## Zn4Mg4Te3Se5 (P1, no. 1)
DFT (PBEsol) results
E_form: -0.79 eV per atom

## Sn2VS6 (R-3, no. 148)
HSE06+D3(BJ) results
remark: doubtful: it includes the strain energy of another functional's geometry
E_form: -0.63 eV per atom

## Cr9W4 (R-3m, no. 166)
HSE06 hybrid DFT results
E_form: 0.89 eV per atom

## Bi8Pt4PdNi3 (P-3m1, no. 164)
PET-OMat-S (machine-learned potential) results
E_form: -0.17 eV per atom

## PtZr2Ge (P2_1/m, no. 11)
MACE-MPA-0 (machine-learned potential) results
E_form: -0.92 eV per atom

## Ni2Fe3Mn (P4mm, no. 99)
BEEF-vdW results
remark: doubtful: it includes the strain energy of another functional's geometry
E_form: 0.07 eV per atom

## Sc4Y (I4/m, no. 87)
PET-OMAD-S (machine-learned potential) results
E_form: 0.05 eV per atom

## Al4InN5 (I-4, no. 82)
DFT (PBEsol) results
E_form: -1.14 eV per atom